monoclinic C$_{4}$H$_{3}$FN$_{2}$O$_{2}$ (P2$_{1}$/c, no. 14)
functional: r2SCAN+rVV10
distance to the next valence band: 0.00 eV

rhombohedral BaCa$_{2}$MgIn$_{4}$ (R-3m, no. 166)
functional: r2SCAN
width of hyperbolic range: 0.00 eV
mean interband ε2 from 800 to 2500 nm: 49